Formula & Case & Method & Remark & Result \\
\hline
Ge(110), with one H on each top Ge atom & etch step (*Ge)(*GeH)2Ge(CH3) + H2O(g) → (*Ge)(*GeH)Ge(CH3)(OH) + *GeH2 (H2O breaking the Ge-Ge chain bond), 1.36 nm² cell & rev-vdW-DF2//r²SCAN+rVV10 & not checked against measurements & adsorption energy before reaction (negative if bound) -0.18 eV; reaction energy (from the separated reactants to the product) 1.45 eV; reaction energy (from the separated reactants to the product, at the best site found) 1.28 eV \\
OH-terminated α-cristobalite SiO$_2$(101), 4.9 single SiOH/nm² & reaction O-Sb(OEt)2* + H2S → O-Sb(OEt)(SH)* + EtOH (co-reactant's ligand exchange; following O-H* + Sb(OEt)3 → O-Sb(OEt)2* + EtOH; the grafted Sb is bonded to one O of the surface), in-plane supercell area 1.63 nm² & ωB97M-V//r²SCAN+rVV10 & not checked against measurements & adsorption energy before reaction (negative if bound) -0.41 eV; reaction energy (from the separated reactants to the separated products) 0.08 eV; reaction energy (from the separated reactants to the adsorbed products, before desorption) 0.05 eV; desorption energy of the gaseous product 0.03 eV \\